Task: estimate the r²SCAN+rVV10 result for a surface O atom (bonded to 4 Cu; 2.5 Å below the surface's top heavy atom; one of 4 alike) of bare Cu₂O (111) substrate (remark: another termination may be more stable; the surface is metastable, as it has a lower form).
Answer: shortest O–Cu bond 1.85 Å and maximum O–Cu bond length 1.91 Å

Q: What does r2SCAN meta-GGA give for an O atom (bonded to 2 Ga and 1 Zn; 3.26 Å from the defect) at interstitial H (charge +1; as a hydroxyl; nearest metals In at 2.6 Å, In at 2.6 Å, In at 2.8 Å, Ga at 3.3 Å and In at 3.3 Å) in amorphous-phase InGaZnO₄ (remark: not checked against measurements; a learned potential made the glass; without the cell's charged background, about 0.2 eV higher per unit of positive charge; with the core hole its sign may differ)?
A: The O 1s BE shift (initial state only) vs. mean O BE of the defect-free film is 0.48 eV and the O 1s binding energy shift in the initial-state approximation, relative to the same atom without the defect is 0.05 eV.